Calculations on the (001) surface of Cd2CuP2O8 (P-1) (6.5 Å film) with HSE06 yield a net moment of 0.08 μB/atom.

With MACE-MPA-0 (machine-learned potential), we obtain for zinc blende BaS an elastic constant C11 of 26.60 GPa, an elastic constant C12 of 32.57 GPa and an elastic constant C44 of -0.37 GPa.

With PBEsol, we obtain for HfW₂Sn (P2₁/m) a volume of 18.3 Å³/atom.

Calculations on a neutral Sn vacancy defect in MgSc₂SnN₄ (Pmm2) (32-atom cell) with PBEsol (remark: doubtful: the moment doesn't fit the electron count, so bands are partly filled on this k-mesh) yield a net spin moment of the cell of 3.457 μB and a largest spin moment on one atom of 0.857 μB.

With r2SCAN, we obtain for a neutral O vacancy in K3WO3F3 (R3) (30-atom cell, from the pure elements) a defect formation energy of 5.48 eV.

With HSE06, we obtain for a substitutional N impurity at the S site in LiLuS₂ (R-3m) (1 in 14) a computed widest gap near the Fermi level of 3.184 eV and a computed gap between filled and empty levels of 0.000 eV.

With r2SCAN, we obtain for a substitutional Bi impurity at the Si site (next to 3 Ge and 1 Sn) in Sn₅Ge₄Si₃ (P3m1) (1 in 9) a lattice constant a of 4.256 Å, a lattice constant c of 21.08 Å, a mean distance from the doped site to its 4 nearest neighbours of 2.886 Å and a change in volume per atom of 2.127 %.

With ωB97X, we obtain for post-perovskite NaZnF3 (Cmcm) a computed widest gap near the Fermi level of 11.83 eV and a computed gap between filled and empty levels of 11.83 eV.

Calculations on ZrPtNi₃Pd (R3m) with r2SCAN yield a density of states within about 0.4 eV of the Fermi level of 0.946 states/eV per atom, a shear modulus (Hill average) of 92.66 GPa, a Young's modulus (Hill average) of 242.7 GPa, a Poisson's ratio (Hill average) of 0.310, a longitudinal speed of sound in a polycrystal of 5.382 km/s and a transverse speed of sound in a polycrystal of 2.826 km/s.

With LDA, we obtain for the (010) facet of CsTlCu₂Cl₄ (I222) (11.9 Å film) an electron affinity of 2.84 eV.

With HSE06, we obtain for Mg substituting for Pt in A15 Nb3Pt (Pm-3n) (1 in 8) a density of states within about 0.4 eV of the Fermi level of 0.730 states/eV per atom.

With HSE06, we obtain for the (110) facet of NbMo₃ (Fm-3m) (8.9 Å film) (remark: doubtful) a density of states within about 0.2 eV of the Fermi level of 0.593 states/eV per atom.

With MACE-MPA-0 (machine-learned potential), we obtain for a neutral Ag vacancy defect in Sr₂AgZn (P4/mmm) (32-atom cell, from the pure elements) a defect formation energy of 0.72 eV.

Calculations on the (010) facet of In₃GaPAs₃ (Cm) (10.5 Å film) with HSE06 yield a computed smallest direct gap of 1.487 eV.

Calculations on the (110) facet of CaNbO₄ (P-1) (7.5 Å film) with r2SCAN yield an electron affinity of 2.78 eV.

Calculations on the (100) facet of AgTeI (C2/m) (10.9 Å film) with HISS+SOC yield a computed smallest direct gap of 1.065 eV.

Calculations on the (110) surface of Ba2MgBi2 (Cmc21) (9.6 Å film) with HSEsol yield a computed smallest direct gap of 0.977 eV.

With HSE06, we obtain for the (100) facet of TiMo₃ (Cmmm) (9.4 Å film) a work function of 3.59 eV.

Calculations on Ca₂BiSbO₇ (Imma) with PBEsol yield an energy of formation of -2.01 eV/atom.

Calculations on the (10-10) facet of Sc₃FeIn₃Ge₂ (P-62m) (12.2 Å film) with HSE06 (remark: doubtful: it includes the strain energy of another functional's geometry) yield a surface energy of 1.15 J/m2.

Calculations on the (11-20) surface of RuCo2Ag (P3m1) (7.9 Å film) with mBEEF yield a net moment of 1.18 μB/atom.

Calculations on the (010) facet of ordered Mg₀.₅Zn₀.₅O (Pmc2₁) (11.2 Å film) with PBEsol yield an ionization energy of 5.20 eV.

With PBEsol+D3, we obtain for SiSbSe₃ (R-3) a mean electron mass of 0.15 m_e.

Calculations on the (010) facet of KMnF₄ (P2₁/c) (3.8 Å film) with MACE-MPA-0 (machine-learned potential) yield a surface energy of 0.31 J/m2.

With PBEsol, we obtain for a neutral Zr vacancy defect (17-fold site) in Zr₅Sn₃N (P6₃/mcm) (36-atom cell) a density of states within about 0.4 eV of the Fermi level of 0.563 states/eV per atom.

With HISS+SOC, we obtain for the (100) facet of D022 WNi₃ (5.3 Å film) a density of states within about 0.2 eV of the Fermi level of 0.537 states/eV per atom.

Calculations on NbWPtAl3 (R3m) with r2SCAN yield a density of 10.13 g/cm³, a mean distance to the nearest neighbour of 2.584 Å, a mean distance from W to its 16 nearest neighbours of 2.992 Å and a mean distance from Nb to its 16 nearest neighbours of 2.991 Å.

Calculations on the (001) facet of Y₆Ru₅Ag (Immm) (21.5 Å film) with r2SCAN+D3(BJ)+SOC (remark: doubtful: it includes the strain energy of another functional's geometry) yield a surface energy of 2.02 J/m2.

Calculations on ScAlCl₆ (R3) with LAK yield a computed band gap of 4.43 eV.

Calculations on the (110) facet of TiRuO₃ (P2₁/m) (10.8 Å film) with SOGGA yield an ionization energy of 4.77 eV.

Calculations on a neutral As-on-P antisite defect (site 3 of 5) in InGa₇P₅As₃ (Pm) (32-atom cell) with r2SCAN yield a mean outward shift of the defect site's first shell of neighbours of 0.052 Å and a largest shift of a host atom of 0.067 Å.

With MS1, we obtain for the (100) surface of Ba2YTaO6 (I4/m) (11.8 Å film) an ionization energy of 5.58 eV.